DFT results

| Compound | Symmetry | Case | Functional | Remark | Result |
|---|---|---|---|---|---|
| gaseous La(allyl)3 | - | - | PBE0-D3(BJ) | - | shortest La-C bond length (center to ligand) 2.650 Å; longest La–C coordination distance at the La center 2.761 Å; q$_{IAO}$ of the central La 1.11 e; q(La) of the central atom from Bader analysis 1.82 e |
| Al2Lu | Fd-3m | interstitial Lu | RPBE + transition-state theory with r2SCAN vibrations | the same calculation in r2SCAN missed its lab check on diffusion in compounds; its lowest form is Lu on Al's site plus Al interstitial; a lower path may exist | log10(D$_{defect}$ / cm² s⁻¹) at 300 °C -18.1 |
| the second transition state in the aqueous cleavage of the Ga-P bond of Ga(OH)2(H2O)-PH2 (a cluster model of GaP) by water | - | 1 further explicit water, in pure water, hydrolysis; at this point: Ga-O forms and Ga-P breaks | B3LYP-D4/C-PCM | - | distance between the central Ga and the leaving P 2.736 Å; absolute value of the imaginary frequency 83 cm⁻¹; forming Ga–O bond distance 2.088 Å; ∠(incoming group···central atom–leaving group) 81 degrees |
| bixbyite In2O3 | Ia-3 | Fe on In's site, on the In site with 6 O neighbours at a mean 2.19 Å, net spin 4 μB at charge +1 and 5 μB at charge 0 | DD-r2SCAN | such values missed their lab check | vertical emission energy for radiative electron capture at charge state +1 1.54 eV; E$_{abs}$ for electron photoemission to the conduction band from q = 0 (vertical) 3.33 eV |
| substitutional defect Ga_S in an unsupported 2H-WS$_{2}$ sheet one monolayer thick | - | - | r2SCAN+rVV10 with spin–orbit coupling | such values missed their lab check | charge-state transition level (−/2−) referenced to the VBM 2.31 eV; charge-state transition level (−/2−) under the CBM -0.60 eV; vacuum-referenced (-1/-2) charge transition level -3.41 eV |
| HfSiO$_{4}$ (amorphous) | - | reaction Hf-O + H2 → Hf-H + H-O of one molecule with one Hf-O bond, at one 2.24 Å bond picked as typical, with the attacked Hf bonded to 6 O, and the leaving O to 1 Si and 2 Hf at angles of 104° and 127° to the bond, with the molecule beside it, before it reacts | r2SCAN+rVV10 | a learned potential made the glass | attacked-Hf Bader charge 2.66 e; Bader charge on the leaving O atom -1.51 e; Bader charge of the molecule's attacking hydrogen -0.02 e; Bader charge on the transferred H atom 0.02 e |
| polar orthorhombic (Pca21) Hf$_{0.5}$Zr$_{0.5}$O$_{2}$ with Al on 6.25% of the cation sites and compensating vacancies on 1.56% of the O sites | - | film orientation (111), biaxial strain 0%, one Hf$_{15}$Zr$_{15}$Al$_{2}$O$_{63}$ SQS, switching path: uniform, via Pbcm, oxygen through the cation planes | r2SCAN+rVV10 | this method missed its lab check; real films switch at far lower fields | intrinsic coercive field from max. dE/dP along the path, forward switching 17.6 MV/cm; backward-switching intrinsic E$_{c}$, from the steepest gradient of the energy–polarization path 15.6 MV/cm |
| elementary step *CoCl$_{2}$ + *SiH$_{3}$ → *CoCl + *SiH$_{3}$Cl on the Co(0001) surface | - | - | harmonic transition-state theory on r2SCAN+rVV10//rev-vdW-DF2 | the same calculation in rev-vdW-DF2 missed its lab check on barriers; no saddle was found on the path; a reactant or product has no intact minimum | base-10 logarithm of the per-site forward rate constant in s⁻¹ at 200 °C and unit coverages -10.9; base-10 logarithm of the per-site forward rate constant in s⁻¹ at 300 °C and unit coverages -6.2; base-10 logarithm of the per-site forward rate constant in s⁻¹ at 400 °C and unit coverages -2.9 |
| dissociative ionization of gaseous Fe(CO)$_{4}$(PH$_{3}$) by electron impact to give Fe(CO)$_{4}$ + PH$_{3}$⁺ + 2 e⁻ | - | - | PBE0-D3(BJ)//ωB97X-D3(BJ) | not checked against measurements; the double hybrid and the other functionals disagree; a ground state's spin is unsure | 0 K thermochemical limit for the reaction 11.03 eV |
| Hf0.5Zr0.5O2/SiO2 on Si(001) | - | O atom (bonded to 1 Si at 1.61 Å and 1 Zr at 2.04 Å with an angle of 157°; 0.9 Å into the amorphous SiO2 from the SiO2/Hf0.5Zr0.5O2 interface nearest the channel's upper face) in a stack | PBEsol ΔSCF on HSE06 geometries | atoms' shifts narrowly missed their lab check; one small model of the interface | O 1s core-electron binding-energy shift ΔE$_{b}$ against the interior average of the amorphous SiO$_{2}$ on the top face of the channel -1.15 eV; initial-state O 1s CLS vs. the mean line inside a-SiO$_{2}$ on the upper channel face -0.42 eV; core-hole relaxation part of the O 1s chemical shift with respect to the interior average of the amorphous SiO$_{2}$ on the channel's upper surface -0.73 eV |
| zinc-blende AlP | #216 | Sb incorporated on the Al sublattice, 1e20 neutral defects per cm³ at 300 K, in the relaxation time approximation | HSE06 (partly with r2SCAN force constants) + T-matrix and Boltzmann transport | the same calculation in r2SCAN missed its lab check; from a small supercell, whose images affect the defect strongly; rough, as an atom is too loosely held to be harmonic; the force constants are rough | frequency below which phonons contribute 50% of κ$_{L}$ 4.4 THz; mean free path below which phonons carry 50% of the heat 33 nm |
| the gas-phase dissociative ionization e⁻ + MnCl → Mn + Cl⁺ + 2 e⁻ | - | - | CCSD(T)//ωB97X-D3(BJ) | not checked against measurements | 0 K thermochemical limit for the reaction 16.37 eV |
| InGaZnO$_{4}$ quenched into the amorphous state at 3 K ps⁻¹ | - | O atom (bonded to 2 In, 1 Ga and 1 Zn; 3.05 Å from the defect) at an O vacancy holding two H (charge +2; as one H on metal and a hydroxyl; the missing O was bonded to 3 In and 1 Zn; nearest metals In at 2.1 Å, In at 2.1 Å, In at 2.6 Å, Zn at 2.7 Å and Ga at 3.2 Å) | DFT-r2SCAN | not checked against measurements; a learned potential made the glass; without the cell's charged background, about 0.2 eV higher per unit of positive charge; with the core hole its sign may differ | initial-state chemical shift of the O 1s binding energy from its mean in the defect-free film 0.16 eV; initial-state chemical shift of the O 1s XPS binding energy from the same atom's defect-free value 0.04 eV |
| hydrogen-passivated (2×1) reconstruction of the germanium (001) surface, outside the reaction site | - | reaction SiH3Cl(g) → SiH2Cl* + H* (dissociative adsorption) at the two atoms of one dimer (bare Ge and bare Ge), surface cell area 2.56 nm² | transition-state theory on RPBE//r2SCAN+rVV10 | r2SCAN+rVV10 missed its lab check on barriers | lg(r/s⁻¹) per free surface site, gas → TS, 1 Torr, 300 °C -3.7; lg(r/s⁻¹) per free surface site, gas → TS, 1 Torr, 400 °C -2.8; lg(r/s⁻¹) per free surface site, gas → TS, 1 Torr, 500 °C -2.2 |
| β-Ga$_{2}$O$_{3}$($\bar{2}$01) slab in vacuum (6 cation layers, bulk space group C2/m) | - | Miller indices referred to a 12.2 × 3.0 × 5.8 Å cell, 2×1 surface cell, 1 H$_{2}$O adsorbed per 45 Å² cell on each surface | r2SCAN+rVV10 | this method missed its lab check | γ$_{surf}$ (mean of both faces, relative to the crystal and free H2O at 0 K) 0.71 J m-2; energy of adsorption on the initially bare film, per H$_{2}$O (negative when energetically favoured) -1.638 eV |
| SiO2 on Si3N4 (model 2) | - | N atom (bonded to 3 Si at 1.75 to 1.79 Å; 1.8 Å from the defect's centre; 1.3 Å into the amorphous Si3N4 from the interface) at a Si dangling bond (backed by three N) (charge 0; spin moment 1 μB; 2.4 Å into the amorphous Si3N4 from the interface) in a stack | PBEsol ΔSCF on HSE06 geometries | atoms' shifts narrowly missed their lab check; one small model of the interface | initial-state part of the defect-induced N 1s BE shift (same atom, with vs. without the defect) 0.09 eV; ΔE$_{B}$^final(N 1s), screening term only, vs. the same atom without the defect -0.12 eV |